DFT results

Compound; Symmetry; System; Theory; Remark; Result; expt.
Zr3Ni4Ge2Si2; Immm; +3% biaxial strain in the (010) plane; BLYP; -; computed energy gap 0.00 eV; -
orthorhombic Al1 In2 Pd1 Rh2 Zr3; Amm2; (001) in-plane biaxial strain of -1%; DFT-r2SCAN; -; atomic volume 18.3 Å³/atom; -
monoclinic Hf1 N5 Zr5; C2/m; -; DFT-r2SCAN; -; enthalpy of formation -1.85 eV atom⁻¹; -
wurtzite HgS; -; -; DFT-r2SCAN; -; "Hill shear modulus 14.71 GPa; Young's modulus (Voigt–Reuss–Hill average) 40.68 GPa; single-crystal elastic constant C11 78.70 GPa; single-crystal elastic constant C12 51.07 GPa; single-crystal elastic constant C13 42.45 GPa; single-crystal elastic constant C33 89.86 GPa"; -
trigonal Co2 Ge3 Ni5 Si1; P3m1; -; DFT-r2SCAN; -; average DOS within approximately ±0.4 eV of the Fermi level 0.625 states/eV per atom; -
orthorhombic Al5 Nb1 Ti6; Cmmm; (010) in-plane biaxial strain of +0.8%; PET-OMAD-S (machine-learned potential); -; "E(ε) − E(0) 1.472 meV/atom; direction-averaged in-plane stress σ_ip (positive for tension) 1.786 GPa"; -
tetragonal Cd1 Pd1 Pt4 Sb1; P4/mmm; -; DFT-HSE06; -; computed energy gap 0.00 eV; -
tetragonal zircon BiVO4; -; (001) in-plane biaxial strain of -1.2%; DFT-r2SCAN; -; "hole effective mass (harmonic mean over directions) 0.729 m0; E(ε) − E(0) 2.976 meV/atom; direction-averaged in-plane stress σ_ip (positive for tension) -2.543 GPa"; -
tetragonal Au1 Ca1 Mg1 Si2; I-4m2; -; AM05; without LO-TO splitting; highest phonon wavenumber at q = 0 (without LO–TO splitting) 472 cm^-1; -
triclinic F2 O2 Pd1; P-1; (100) in-plane biaxial strain of +1.6%; rev-vdW-DF2; doubtful; hole effective mass (harmonic mean over directions) 3.260 m0; -
Rb2Pb2AsP; R3m; -; DFT-HSE06; -; computed energy gap 0.70 eV; -
monoclinic S4 Se2 Sn2 Ti1; C2/m; -; B1WC; -; computed E_g^dir 1.107 eV; -
cubic Al1 Cu7; Fm-3m; -; DFT (LDA); -; average DOS within approximately ±0.2 eV of the Fermi level 0.247 states/eV per atom; -
tetragonal Ni3 Ru1 Y4; I4/mmm; (001) in-plane biaxial strain of +1.5%; DFT-r2SCAN; -; out-of-plane strain ε_⊥ for the (001) orientation -1.250 %; -
trigonal Cd3 F6 S2 Si1; P-3m1; -; HSE06+D3; -; computed energy gap 4.11 eV; -
hexagonal As1 C2 Se1 Zr4; P-6m2; -; MACE-MPA-0 (machine-learned potential); without LO-TO splitting; highest phonon wavenumber at q = 0 (without LO–TO splitting) 420 cm^-1; -
tetragonal Al2 Te3; I4_1md; +2.4% [110] uniaxial strain; DFT-HSE06; -; computed energy gap 2.42 eV; unstrained Al2 Te3 (phase not stated): band gap = 2.5 eV
rhombohedral Cd1 F6 Si1; R-3; -; BEEF-vdW; -; computed energy gap 4.93 eV; -
Mn3Co3Pt2Ni2; P4mm; -; MACE-MPA-0 (machine-learned potential); -; frequency of the lowest Γ-point optical mode (negative values denote imaginary frequencies) 61.12 cm^-1; -
ScAsSb; P4/nmm; -; DFT-r2SCAN; -; frequency of the lowest Γ-point optical mode (negative values denote imaginary frequencies) -54.70 cm^-1; -
trigonal S1 Se1 Sn6 Te4; P-3m1; -; LC-ωPBE; doubtful: the run may have ended in a false, metastable or unconverged electronic or spin state; computed energy gap 0.79 eV; -
tetragonal Ca1 O1 Sn1 Sr2; P4/mmm; -; SOGGA11-X; -; atomic volume 25.8 Å³/atom; -
rhombohedral Pt3 Se2; R32; -; SCAN+rVV10; -; average DOS within approximately ±0.2 eV of the Fermi level 0.332 states/eV per atom; -
monoclinic Br3 Se1; Cm; same cell size and shape as TeBr3; GLLB-SC; doubtful; hole effective mass (harmonic mean over directions) 3.465 m0; -
Zr3NiO; Cmcm; -1% biaxial strain in the (001) plane; DFT-r2SCAN; -; "maximum distance from Zr to its first-shell neighbors 2.325 angstrom; out-of-plane strain ε_⊥ for the (001) orientation 0.738 %"; -
cubic Fe1 Mn1 Nb1 Sc1; P-43m; -; vdW-DF-cx; -; magnetic moment 0.06 Bohr magnetons per atom; -
hexagonal S2 Sn1 Zn1; P6_3mc; same cell size and shape as SnZnSe2; MVS; -; hole effective mass (harmonic mean over directions) 0.730 m0; -
monoclinic Mo6 Ta2 W1; C2/m; -; DFT-HSE06; -; average DOS within approximately ±0.2 eV of the Fermi level 0.386 states/eV per atom; -
rhombohedral Al1 Ge2 O6 Ta1; R-3; -; rev-vdW-DF2; -; enthalpy of formation -2.36 eV atom⁻¹; -
triclinic C3 S8; P-1; 1 GPa; DFT-r2SCAN; -; hole effective mass (harmonic mean over directions) 1.159 m0; -
delafossite CuScO2; R-3m; -; DFT-r2SCAN; -; "Hill shear modulus 49.38 GPa; Young's modulus (Voigt–Reuss–Hill average) 133.5 GPa; single-crystal elastic constant C11 224.4 GPa; single-crystal elastic constant C12 72.44 GPa; single-crystal elastic constant C13 105.8 GPa"; -
trigonal In1 Sc1 Se2; P-3m1; same cell size and shape as ScInTe2; DFT-r2SCAN; -; "single-crystal elastic constant C33 43.55 GPa; single-crystal elastic constant C44 4.94 GPa; ν_H 0.241; polycrystalline longitudinal elastic wave velocity v_l 2.820 km/s; S-wave velocity of the polycrystalline material 1.648 km/s; Debye temperature Θ_D from the average sound velocity 172.2 K"; -